[rev-vdW-DF2] the reaction SiH4* → SiH3* + H* on Mo(110) precovered with 1.7 acac per nm², 1.75 nm² cell, acac: acetylacetonate (remark: this method missed its lab check on clean surfaces' barriers; the search may have missed a lower arrangement of the layer; no saddle, as the path falls straight to the products; the top lies below the separated reactants or products): barrier along the proposed path, relative to the gas-phase reactant = -2.32 eV
[optB88-vdW//rev-vdW-DF2] reaction Cu(iPr-amd)* → Cu* + iPr-amd* on Al-terminated θ-CuAl2(001) precovered with 16.4 H per nm², 1.83 nm² cell, iPr-amd: N,N'-diisopropylacetamidinate (remark: the same calculation in rev-vdW-DF2 missed its lab check on clean surfaces' barriers; the surface itself rearranges; the layer rearranges into a higher form than its reference, and a lower one may exist; may include a further rebuilding of the surface; the barrier may be far too high, as the top wasn't joined to the reactant; any barrier to entering the layer is left out; no saddle, as the path falls straight to the products): barrier along the proposed path, relative to the gas-phase reactant = -2.60 eV
[RPBE//rev-vdW-DF2] reaction Si2Cl6* → 2 SiCl3* on Ni/Si-terminated NiSi(111) precovered with 1.9 (EtCp) per nm², surface cell area 1.54 nm² (remark: a lower path, on which other bonds change too, may exist; no saddle, and the path may rise further): barrier along the proposed path, relative to the gas-phase reactant = 2.52 eV
[optB88-vdW//rev-vdW-DF2] the reaction Ru(Me-amd)2(CO)2* → Ru(Me-amd)2(CO)* + CO* on Ru(10-15) precovered with 5.9 Si per nm², 1.69 nm² cell, Me-amd: N,N'-dimethylacetamidinate (remark: the same calculation in rev-vdW-DF2 missed its lab check on clean surfaces' barriers; no saddle, as the path falls straight to the products): barrier along the proposed path, relative to the gas-phase reactant = -2.64 eV
[RPBE//rev-vdW-DF2] the reaction BH3* → BH2* + H* on Ir(211) precovered with 3.7 B per nm², 1.09 nm² cell (remark: no saddle was found on the path; the top lies below the separated reactants or products): barrier along the proposed path, relative to the gas-phase reactant = -2.40 eV
[rev-vdW-DF2] reaction AlH3(N(CH3)3)* → AlH2(N(CH3)3)* + H* on Al-terminated Al3Ti(110) precovered with 10.0 Cl per nm², surface cell area 1.4 nm² (remark: this method missed its lab check on clean surfaces' barriers; the layer has a lower arrangement that the search missed; the surface itself rearranges; the layer rearranges into a higher form than its reference, and a lower one may exist; may include a further rebuilding of the surface; any barrier to entering the layer is left out; no saddle, and the path may rise further): barrier along the proposed path, relative to the gas-phase reactant = -0.71 eV
[r²SCAN+rVV10//rev-vdW-DF2] dissociation of adsorbed Si₃H₈ into adsorbed SiH₃SiH₂ and SiH₃ on the Si-terminated (112) surface of tetragonal WSi₂ carrying 18.5 W atoms per nm², surface cell area 1.24 nm² (remark: the same calculation in rev-vdW-DF2 missed its lab check on clean surfaces' barriers; the layer is metastable; no saddle, as the path falls straight to the products; a reactant or product has no intact minimum; further bonds break past the saddle): barrier along the proposed path, relative to the gas-phase reactant = -7.72 eV
[RPBE//rev-vdW-DF2] reaction Co(iPr-amd)2* → Co(iPr-amd)* + iPr-amd* on Co/Si-terminated CoSi(100) precovered with 5.1 Cl per nm², 1.56 nm² cell, iPr-amd: N,N'-diisopropylacetamidinate (remark: the surface itself rearranges; the layer rearranges into a higher form than its reference, and a lower one may exist; a lower path may have been missed; no saddle was found on the path; may be bound too weakly, as this method favours another spin): barrier along the proposed path, relative to the gas-phase reactant = 5.25 eV
[r²SCAN+rVV10//rev-vdW-DF2] Si₂H₆(ads) → SiH₃SiH₂(ads) + H(ads) on Si-terminated TaSi₂(10-12), CH₃O-precovered at 7.9 nm⁻², surface cell area 1.53 nm² (remark: the same calculation in rev-vdW-DF2 missed its lab check on clean surfaces' barriers; the layer has a lower arrangement that the search missed; the surface itself rearranges; counts from the reactant's rearranged layer; the top may be too high, as its layer is in a higher form than the reactant's; the search may have missed a lower arrangement of the layer; may include a further rebuilding of the surface; the barrier may be far too high, as the top wasn't joined to the reactant; any barrier to entering the layer is left out; no saddle, as the path falls straight to the products): barrier along the proposed path, relative to the gas-phase reactant = 0.26 eV
[RPBE//rev-vdW-DF2] reaction Al(Me-amd)I2* → Al(Me-amd)I* + I* on Al-terminated NiAl(100), Me-amd: N,N'-dimethylacetamidinate (remark: close to its periodic image, so may depend on the cell's size; no saddle was found on the path): barrier along the proposed path, relative to the gas-phase reactant = -1.26 eV
[optB88-vdW//rev-vdW-DF2] the reaction I2* → 2 I* on Mo/Si-terminated tetragonal MoSi2(110) (remark: the same calculation in rev-vdW-DF2 missed its lab check; no saddle, as the path falls straight to the products; a reactant or product has no intact minimum): barrier along the proposed path, relative to the gas-phase reactant = -1.57 eV
[optB88-vdW//rev-vdW-DF2] dissociation of adsorbed HCOOH into adsorbed COOH and H on the Rh(211) surface precovered with 1.7 MeCp ligands per nm², surface cell area 1.78 nm² (remark: the same calculation in rev-vdW-DF2 missed its lab check on clean surfaces' barriers; the layer has a lower arrangement that the search missed; any barrier to entering the layer is left out; no saddle, as the path falls straight to the products): barrier along the proposed path, relative to the gas-phase reactant = -0.93 eV
[optB88-vdW//rev-vdW-DF2] Al–CH₃CH(CH₂)CH₃ bond cleavage in Al(CH₃CH(CH₂)CH₃)I2* to AlI₂* + CH₃CH(CH₂)CH₃* on the Al-terminated (110) surface of D023-ZrAl₃ (remark: the same calculation in rev-vdW-DF2 missed its lab check; no saddle, as the path falls straight to the products; a reactant or product has no intact minimum): barrier along the proposed path, relative to the gas-phase reactant = -2.06 eV